Calculated properties

rev-vdW-DF2 run on atomic H on N-precovered Mo(110) (6.8 N/nm²), supercell area of 1.75 nm² finished: shortest bond from adsorbate H to surface Mo = 1.91 Å